First-principles data

## cubic gallium nitride in No. 216, antiphase boundary with (110) as its boundary plane, after in-plane rigid-body translation from the ideal configuration
PBEsol on r2SCAN geometries results
remark: not checked against measurements
fault energy per unit area: 3329 mJ/m²

## CdTe in F-43m, antiphase boundary on (110), after sliding sideways from the ideal structure, under 2% tensile biaxial strain in the plane
HSE06 on r2SCAN geometries results
remark: not checked against measurements
fault energy per unit area: 946 mJ/m²

## cubic boron phosphide in No. 216, antiphase boundary with (110) as its boundary plane
PBEsol on r2SCAN geometries results
remark: not checked against measurements
fault energy per unit area: 533 mJ/m²

## cubic indium phosphide in No. 216, (111) ISF, stretched by 3% perpendicular to the plane, with the work term for that constant stress included
r2SCAN meta-GGA results
remark: not checked against measurements
fault energy per unit area: 14.9 mJ/m²

## cubic boron arsenide in No. 216, (111) CTB, ortho-twin
HSE06 on r2SCAN geometries results
remark: not checked against measurements
fault energy per unit area: 14.4 mJ/m²

## cubic silicon in No. 227, embedded four-layer slab with hexagonal stacking on (111), both interfaces combined
LDA on r2SCAN geometries results
remark: not checked against measurements
fault energy per unit area: 89.1 mJ/m²

## cubic germanium in No. 227, (111) CTB
PBEsol on r2SCAN geometries results
remark: not checked against measurements
fault energy per unit area: 31.3 mJ/m²

## ZnS in F-43m, antiphase boundary on (110), after sliding sideways from the ideal structure, under 2% tensile biaxial strain in the plane
HSE06 on r2SCAN geometries results
remark: not checked against measurements
fault energy per unit area: 2429 mJ/m²

## Ir3Ta in Pm-3m, superlattice intrinsic stacking fault on (111), with a shift of 1/3[-1-12]
r2SCAN meta-GGA results
remark: this method missed its lab check
fault energy per unit area: 26.6 mJ/m²

## hexagonal gallium arsenide in No. 186, Holt-type inversion boundary lying in the (10-10) plane
PBEsol on r2SCAN geometries results
remark: not checked against measurements
fault energy per unit area: 392 mJ/m²

## hexagonal silicon carbide in No. 186, Holt-type inversion boundary lying in the (10-10) plane, after in-plane rigid-body translation from the ideal configuration
PBEsol on r2SCAN geometries results
remark: not checked against measurements
fault energy per unit area: 1869 mJ/m²

## cubic carbon in No. 227, (111) CTB, n = 10×10²⁰ cm⁻³
LDA on r2SCAN geometries results
remark: not checked against measurements
fault energy per unit area: 143 mJ/m²

## hexagonal indium nitride in No. 186, intrinsic I1 fault on the (0001) plane, p = 2×10²⁰ cm⁻³
r2SCAN meta-GGA results
remark: not checked against measurements
fault energy per unit area: 41.5 mJ/m²

## cubic niobium in No. 229, (112) CTB, offset in-plane from the ideal structure, biaxially tensile-strained by 2% parallel to the plane
LDA on r2SCAN geometries results
remark: not checked against measurements
fault energy per unit area: 275 mJ/m²

## ZnO in P63mc, inversion domain boundary of the type IDB* on (10-10), with 2×10²⁰ free electrons per cm³
HSE06 on r2SCAN geometries results
remark: not checked against measurements; the cell has little or no gap
fault energy per unit area: 151 mJ/m²

## TaSi2 in P6222, stacking fault on (0001), with a shift of 1/6[2-1-10]
RPBE on r2SCAN geometries results
remark: the same calculation in r2SCAN missed its lab check
fault energy per unit area: 327 mJ/m²

## Zr in P63/mmc, I1 stacking fault on (0001)
PBEsol on r2SCAN geometries results
remark: not checked against measurements
fault energy per unit area: 157 mJ/m²

## AlSb in F-43m, coherent twin boundary on (111), a rotation twin, under 2% tensile biaxial strain in the plane
HSE06 on r2SCAN geometries results
remark: not checked against measurements
fault energy per unit area: 17.4 mJ/m²

## hexagonal titanium disilicide in No. 180, (0001) stacking fault, displacement vector 1/6[2-1-10]
r2SCAN meta-GGA results
remark: this method missed its lab check
fault energy per unit area: 565 mJ/m²

## cubic Cu3Au in No. 221, antiphase boundary with (111) as its boundary plane, displacement vector 1/2[1-10]
PBEsol on r2SCAN geometries results
remark: the same calculation in r2SCAN missed its lab check
fault energy per unit area: 101 mJ/m²

## cubic ruthenium in No. 225, (111) ISF, 2% biaxial tensile strain in the plane
PBEsol on r2SCAN geometries results
remark: not checked against measurements
fault energy per unit area: -720 mJ/m²

## cubic aluminum arsenide in No. 216, shifted (110) antiphase boundary, after in-plane rigid-body translation from the ideal configuration
LDA on r2SCAN geometries results
remark: not checked against measurements
fault energy per unit area: 621 mJ/m²

## V in Im-3m, coherent twin boundary on (112), after sliding sideways from the ideal structure, under 3% compressive strain along the plane's normal, counting the work against that constant stress
PBEsol on r2SCAN geometries results
remark: not checked against measurements
fault energy per unit area: 255 mJ/m²

## cubic gallium phosphide in No. 216, (111) ISF, n = 10×10²⁰ cm⁻³
HSE06 on r2SCAN geometries results
remark: not checked against measurements
fault energy per unit area: 32.7 mJ/m²